Task: estimate the LAK on r2SCAN geometries result for a Zn atom (bonded to 4 O; 2.99 Å from the defect) at interstitial H (charge +1; as a hydroxyl; nearest metals Zn at 2.4 Å, Ga at 2.4 Å, Zn at 2.4 Å, Ga at 2.6 Å and Zn at 3.0 Å) in amorphous gallium-zinc oxide (1:1 Ga:Zn) (remark: such values missed their lab check; a learned potential made the glass).
Answer: C_Q (e²qQ/h) of ⁶⁷Zn 5.6 MHz

Task: estimate the r²SCAN result for a Zn atom (bonded to 3 O and 1 H; to 4 O without the defect; 1.76 Å from the defect) at an O vacancy with one H 3.9 Å away (charge -1; as H on metal; the missing O was bonded to 1 Ga and 3 Zn; the metals nearest to the vacant site are Zn at 1.5 Å, Zn at 1.6 Å, Zn at 1.8 Å, Zn at 2.0 Å and Zn at 3.3 Å) in amorphous gallium-zinc oxide (1:2 Ga:Zn) (remark: such values missed their lab check; a learned potential made the glass; metals trap two of the electrons, and in HSE06 such forms are almost never as stable as charge +1).
Answer: C_Q (e²qQ/h) of ⁶⁷Zn -23.8 MHz and η (EFG) 0.74

Task: estimate the r²SCAN result for a Zn atom (bonded to 4 O; 2.83 Å from the defect) at an O vacancy holding one H (charge -1; as H on metal; the missing O was bonded to 3 In; nearest metals In at 1.9 Å, In at 2.2 Å, In at 2.2 Å, Zn at 3.5 Å and Zn at 3.5 Å) in amorphous In-Ga-Zn-O (In:Ga:Zn = 3:1:2) (remark: such values missed their lab check; a learned potential made the glass; it may ionize in a larger cell; metals trap two of the electrons, and in HSE06 such forms are almost never as stable as charge +1; includes a lasting rearrangement of the glass).
Answer: C_Q (e²qQ/h) of ⁶⁷Zn -18.9 MHz and η (EFG) 0.87

Q: What does LAK on r2SCAN geometries give for a Zn atom (bonded to 4 O; 3.23 Å from the defect) at interstitial H (charge -1; as H on metal; nearest metals Zn at 1.6 Å, Zn at 1.8 Å, Zn at 3.1 Å, Zn at 3.2 Å and Ga at 3.3 Å) in amorphous gallium-zinc oxide (1:5 Ga:Zn) (remark: such values missed their lab check; a learned potential made the glass; usually not the lowest form at this charge)?
A: The C_Q (e²qQ/h) of ⁶⁷Zn is -19.3 MHz.

Task: estimate the LAK on r2SCAN geometries result for a Zn atom (bonded to 4 O at 1.92 to 2.04 Å) (the lower in coupling of 2 such) in amorphous indium-zinc oxide (1:3 In:Zn) (defect-free, quenched sample 7) (remark: such values missed their lab check; a learned potential made the glass).
Answer: C_Q (e²qQ/h) of ⁶⁷Zn -18.7 MHz

Q: What does r²SCAN give for a Zn atom (bonded to 3 O; to 4 O without the defect; 2.47 Å from the defect) at an O vacancy (charge 0; the missing O was bonded to 1 Ga and 3 Zn; nearest metals Zn at 1.6 Å, Ga at 1.7 Å, Zn at 2.3 Å, Zn at 2.5 Å and In at 3.2 Å) in amorphous In-Ga-Zn-O (In:Ga:Zn = 3:2:1) (remark: such values missed their lab check; a learned potential made the glass)?
A: The C_Q (e²qQ/h) of ⁶⁷Zn is 55.7 MHz and the η (EFG) is 0.23.

Task: estimate the HSE06 on r2SCAN geometries result for a Zn atom (bonded to 5 O; 2.64 Å from the defect) at interstitial H (charge +1; as a hydroxyl; nearest metals Ga at 2.3 Å, Ga at 2.4 Å, Zn at 2.5 Å, Zn at 2.6 Å and Ga at 3.1 Å) in amorphous In-Ga-Zn oxide (In:Ga:Zn = 1:4:1) (remark: such values missed their lab check; a learned potential made the glass).
Answer: C_Q (e²qQ/h) of ⁶⁷Zn 10.2 MHz

Q: What does r²SCAN give for a Zn atom (bonded to 4 O; 2.81 Å from the defect) at an O vacancy holding one H (charge +1; as H on metal; the missing O was bonded to 1 Ga and 2 Zn; nearest metals Ga at 1.8 Å, Zn at 2.1 Å, Zn at 2.8 Å, Zn at 3.2 Å and Zn at 3.3 Å) in amorphous In-Ga-Zn oxide (In:Ga:Zn = 1:1:4) (remark: such values missed their lab check; a learned potential made the glass)?
A: The C_Q (e²qQ/h) of ⁶⁷Zn is -31.9 MHz and the η (EFG) is 0.76.

Q: What does HSE06 on r2SCAN geometries give for a Zn atom (bonded to 4 O; 3.05 Å from the defect) at an O vacancy holding one H (charge -1; as H on metal; the missing O was bonded to 1 In and 3 Zn; nearest metals Zn at 1.8 Å, Zn at 2.0 Å, Zn at 2.2 Å, In at 2.7 Å and Zn at 3.0 Å) in amorphous In-Zn oxide (In:Zn = 1:5) (remark: such values missed their lab check; a learned potential made the glass; it may ionize in a larger cell; metals trap two of the electrons, and in HSE06 such forms are almost never as stable as charge +1; includes a lasting rearrangement of the glass)?
A: The C_Q (e²qQ/h) of ⁶⁷Zn is 28.4 MHz.

Task: estimate the HSE06 on r2SCAN geometries result for a Zn atom (bonded to 5 O; 3.80 Å from the defect) at an O vacancy holding two H (charge 0; as two H on metals; the missing O was bonded to 1 In and 2 Ga; nearest metals Ga at 2.0 Å, In at 2.1 Å, Ga at 2.5 Å, In at 3.0 Å and Ga at 3.4 Å) in amorphous In-Ga-Zn-O (In:Ga:Zn = 2:3:1) (remark: such values missed their lab check; a learned potential made the glass).
Answer: C_Q (e²qQ/h) of ⁶⁷Zn 19.1 MHz

Task: estimate the r2SCAN with semicore states result for a Zn atom (bonded to 4 O at 1.98 to 1.99 Å) in amorphous indium-zinc oxide (1:2 In:Zn) (defect-free, quenched sample 7) (remark: such values missed their lab check; a learned potential made the glass; the sign means little, as η is near 1).
Answer: C_Q (e²qQ/h) of ⁶⁷Zn 12.7 MHz

Task: estimate the LAK on r2SCAN geometries result for a Zn atom (bonded to 4 O at 1.94 to 1.97 Å) in amorphous In-Ga-Zn-O (In:Ga:Zn = 2:1:3) (defect-free, quenched sample 6) (remark: such values missed their lab check; a learned potential made the glass).
Answer: C_Q (e²qQ/h) of ⁶⁷Zn 18.0 MHz

Q: What does r²SCAN give for a Zn atom (bonded to 4 O; 2.37 Å from the defect) at interstitial H (charge -1; as a hydroxyl; nearest metals Zn at 2.4 Å, In at 2.6 Å, In at 2.7 Å, Zn at 2.8 Å and In at 2.9 Å) in amorphous indium-zinc oxide (2:1 In:Zn) (remark: such values missed their lab check; a learned potential made the glass; it may ionize in a larger cell; metals trap two of the electrons, and in HSE06 such forms are almost never as stable as charge +1; includes a lasting rearrangement of the glass)?
A: The C_Q (e²qQ/h) of ⁶⁷Zn is 18.6 MHz and the η (EFG) is 0.71.

Q: What does LAK on r2SCAN geometries give for a Zn atom (neighbours O at 1.88, 1.89 and 2.02 Å; nearest metal Zn at 2.97 Å; 2.39 Å from the defect) at an O vacancy (charge +2; the missing O was bonded to 2 In and 2 Zn; nearest metals Zn at 2.4 Å, In at 2.6 Å, Zn at 2.6 Å, In at 2.7 Å and In at 3.3 Å) in amorphous In-Ga-Zn oxide (In:Ga:Zn = 5:1:3) (remark: such values missed their lab check; a learned potential made the glass; includes a lasting rearrangement of the glass)?
A: The C_Q (e²qQ/h) of ⁶⁷Zn is 50.0 MHz and the η (EFG) is 0.66.

Q: What does r²SCAN give for a Zn atom (neighbours O at 1.89, 1.95 and 2.02 Å; H at 1.71 Å; nearest metal Zn at 2.86 Å; 1.71 Å from the defect) at interstitial H (charge -1; as H on metal; nearest metals Zn at 1.7 Å, Zn at 1.8 Å, Zn at 1.9 Å, Zn at 2.4 Å and Ga at 3.1 Å) in amorphous In-Ga-Zn oxide (In:Ga:Zn = 1:3:6) (remark: such values missed their lab check; a learned potential made the glass; usually not the lowest form at this charge; includes a lasting rearrangement of the glass; the sign means little, as η is near 1)?
A: The C_Q (e²qQ/h) of ⁶⁷Zn is -27.0 MHz and the η (EFG) is 0.99.

Task: estimate the LAK on r2SCAN geometries result for a Zn atom (neighbours O at 1.93, 1.94 and 2.18 Å; H at 1.61 Å; nearest metal Ga at 2.93 Å; 1.61 Å from the defect) at two interstitial H from a split H2 (charge 0; as one H on metal and a hydroxyl; the metals nearest to either H are Zn at 1.6 Å, Zn at 2.5 Å, In at 2.6 Å, In at 2.6 Å and In at 2.8 Å) in amorphous In-Ga-Zn oxide (In:Ga:Zn = 1:1:2) (remark: such values missed their lab check; a learned potential made the glass).
Answer: C_Q (e²qQ/h) of ⁶⁷Zn 29.4 MHz and η (EFG) 0.24